Simulation summary

crystal  symmetry  method  result
NaPr2(SO4)2F3  C2/c  r²SCAN  average vibrational frequency of the sodium atoms 154 1/cm; average vibrational frequency of the praseodymium atoms 142 1/cm; average vibrational frequency of the sulfur atoms 694 1/cm; average vibrational frequency of the oxygen atoms 511 1/cm; average vibrational frequency of the fluorine atoms 283 1/cm
CuCaSrO₃  C2/m  r²SCAN  average vibrational frequency of the strontium atoms 155 1/cm; average vibrational frequency of the calcium atoms 217 1/cm; average vibrational frequency of the copper atoms 228 1/cm; average vibrational frequency of the oxygen atoms 365 1/cm